Computed values

* cubic BN, complex of a sulfur-for-nitrogen substitution and the nitrogen vacancy (S<sub>N</sub>–V<sub>N</sub>), at the global minimum of its migration energy profile: PBEsol (remark: the pair may not be bound; not checked against measurements) lowest principal value of the elastic dipole (positive if it expands the crystal) (charge +2, Fermi level at the valence band top) 11.4 eV, middle principal value of the elastic dipole (positive if it expands the crystal) (charge +2, Fermi level at the valence band top) 23.8 eV, highest principal value of the elastic dipole (positive if it expands the crystal) (charge +2, Fermi level at the valence band top) 25.3 eV
* hexagonal SiC (4H, P6₃mc) with 3.0×10²¹ O atoms/cm³ occupying 6.25% of the Si positions, charge-neutral periodic doping, quasicubic site bonded to 4 carbon atoms, cell fixed to the undoped r2SCAN lattice, dopant site symmetry m, no spin-orbit interaction: LAK on r2SCAN geometries (remark: not checked against measurements; the structure may be peculiar to so small a cell; another form is close in energy, and other methods may prefer it) shift on doping of the fourth-lowest level into which the conduction band edge splits 0.719 eV, spectral weight of the fourth-lowest level into which the conduction band edge splits 10 %
* O vacancy with added 2 H near the interface of HfO2/SiO2 on Si(001) (model 2), top interface SiO<sub>2</sub>/Si(001), no. 1, 0.0 Å on the Si side: r2SCAN (remark: one site in one model; not checked against measurements) passivation reaction energy (negative if exothermic) exchanging atoms with H2 molecules (Fermi level at mid-gap of Si) -0.26 eV
* interfacial F in the Cu(111)/Ti-TiN(111) coincidence interface (Ti-terminated TiN), lowest-energy interstitial position, area per solute 0.66 nm², commensurate at 4:3 surface cells, twist angle of 30°, in-plane strains of -2.4% and -2.4% in TiN: r2SCAN (remark: not checked against measurements; an idealized interface, with no sites tried inside the TiN) segregation energy from a substitutional site in bulk Cu (negative if bound) -1.45 eV
* clean GaN(10-10) surface, surface N atom (bonded to 3 Ga, and to C of the adsorbate; level with the adsorbate-free surface's top heavy atom) beside intact adsorbed CO, adsorbate coverage of 1.01 per nm²: PBEsol ΔSCF on r2SCAN+rVV10 geometries (remark: its lab check passed, but had no case like this) core-level N 1s binding energy (from the vacuum level of the adsorbate-free surface, calibrated to one measured line) 402.30 eV, core-level N 1s binding-energy shift (relative to the substrate's own line) 0.22 eV
* C on O's site with added H near the interface of amorphous Al2O3 on amorphous InGaZnO4, 3.5 Å into the amorphous InGaZnO4 from interface 2: r2SCAN (remark: one site in one model; the passivant doesn't stay bonded at the defect; this method missed its lab check) O-H bond length (charge state +7) 0.985 Å, harmonic O-H stretch wavenumber (charge state +7) 3317 cm-1, anharmonic O-H stretch wavenumber (charge state +7) 3019 cm-1, harmonic O-D stretch wavenumber (charge state +7) 2415 cm-1, anharmonic O-D stretch wavenumber (charge state +7) 2258 cm-1
* Sc-O bond scission of Sc(OH)<sub>2</sub>(H<sub>2</sub>O)-OSi(OH)<sub>3</sub> by water in aqueous solution, as a cluster model of Sc silicate, hydrolysis in pure water, 3 additional explicit water molecules: LC-ωPBE-D3(BJ)/SMD//B3LYP-D4 (remark: this method missed its lab check; the change with temperature is unreliable; the metal has fewer neighbors than in many solids, so may react far more easily than its film; the metal may hold too few waters; ωB97M-V's barriers on metals are below measured ones; forms with a further bridge, which can be much lower, were left out) log10 of the Eyring rate per bond in s⁻¹ (80 °C, in pure water) 4.7, log10 of the Eyring rate per bond in s⁻¹ (160 °C, in pure water) 5.9
* amorphous oxide of Ga and Zn in the atomic ratio 1:5, O atom (bonded to 1 Ga and 2 Zn at 1.88 to 1.98 Å), non-defective cell, melt-quench realization 6: r2SCAN (remark: such values missed their lab check; a learned potential made the glass) quadrupole coupling C_Q of ¹⁷O 3.54 MHz, field-gradient asymmetry η 0.44
* Cu(111) (clean surface), N atom (in C6H14N; bonded to 2 C, and to 2 Cu of the surface) of the adsorbed product of the step SiH3(NiPr2) → SiH3* + NiPr2*, adsorbate coverage of 1.14 per nm²: RPBE ΔSCF on r2SCAN+rVV10 geometries (remark: not checked against measurements; the product may have lower forms) core-level N 1s binding-energy shift (relative to N bonded to 2 C and Si in gaseous SiH3(NiPr2), after adding the adsorbate-free surface's work function) -1.60 eV
* amorphous oxide of In and Ga in the atomic ratio 1:5, Ga atom (bonded to 5 O; to 4 O without the defect; 2.58 Å from the defect) at interstitial H (charge -1; as a hydroxyl; nearest metals Ga at 2.5 Å, Ga at 2.5 Å, Ga at 2.6 Å, Ga at 2.6 Å and Ga at 2.9 Å): r2SCAN (remark: such values missed their lab check; a learned potential made the glass; metals trap two of the electrons, and in HSE06 such forms are almost never as stable as charge +1; includes a lasting rearrangement of the glass) quadrupole coupling C_Q of ⁷¹Ga -16.4 MHz, field-gradient asymmetry η 0.26
* baddeleyite-type HfO2, Tc substitutional on Hf, charge 0, spin 3/2, about C1 symmetry, nucleus: O with 1 Tc at 2.13 Å and 3 Hf at 2.15 to 2.27 Å, 2.13 Å from the atom with the most spin: r2SCAN on HSE06 geometries (remark: in a test radical the isotropic part was over 25% off the all-electron value) isotropic ¹⁷O hyperfine coupling a -5.78 MHz, axial ¹⁷O hyperfine coupling b (A∥ = a + 2b) 1.72 MHz
* CH<sub>3</sub>CHCHN(CH<sub>3</sub>)CH<sub>3</sub>* on Al/Cu-terminated θ-CuAl<sub>2</sub>(101): optB88-vdW//rev-vdW-DF2 (remark: the same calculation in rev-vdW-DF2 missed its lab check) adsorption energy (negative if bound) -1.03 eV, formation energy (against CH4(g), NH3(g) and H2(g)) 3.93 eV
* Ni<sub>2</sub>Si [No. 62], interstitial osmium (Os<sub>i</sub>) diffusion, lattice constants ordered as b < a < c: r2SCAN Bader charge of Os (in the lowest state) -0.84 e, magnetic moment of Os (in the lowest state) 0 μB, relaxation volume (in the lowest state) 22.0 Å³, shortest Os-Si distance (in the lowest state) 2.39 Å, shortest Os-Ni distance (in the lowest state) 2.64 Å
* 1 ML H on diamond(111), i.e. one H atom per top-layer C atom, etch step (*C)3CH + H(g) → (*C)2CH2 + *C• (H• breaking the C-C back bond), 0.88 nm² supercell: HSE06-D3(BJ)//r2SCAN+rVV10 with a CCSD(T) cluster correction (remark: not checked against measurements) adsorption energy before reaction (negative if bound) 0.04 eV, reaction energy (from the separated reactants to the product) 1.72 eV
* reaction MoO2Br2(g) + 1/2 H2(g) + NH3(g) → MoN(s) + Br2(g) + 2 H2O(g): RPBE//rev-vdW-DF2 (remark: this method missed its lab check, putting depositions too far uphill) electronic reaction energy 2.19 eV, reaction free energy with each gas at 1 bar (200 °C) 2.04 eV, reaction free energy with each gas at 1 bar (300 °C) 1.99 eV, reaction free energy with each gas at 1 bar (400 °C) 1.96 eV
* short-circuited TaN(111)/Pca2_1-Hf<sub>0.5</sub>Zr<sub>0.5</sub>O<sub>2</sub>(001)/TaN(111) heterostructure with each electrode terminated by its Ta plane, 8 cation planes thick, ordered alloy, rock-salt TaN strained to fit the film, abrupt single-domain model, polarization counted from cubic fluorite, with 1/2 H added for each outermost cation at its top interface, polarized toward the top interface, at the interface that the polarization points away from: r2SCAN+rVV10 (remark: not checked against measurements; an electrode reconstructed) distance from the film's outermost cations to the electrode's first plane 2.81 Å, buckling of the electrode's first plane 0.18 Å, Bader charge of the nearer half of the electrode 4.98 e/nm², mean Bader charge of the film's outermost O -1.35 e, greatest height of the film's O beyond its outermost cations 1.60 Å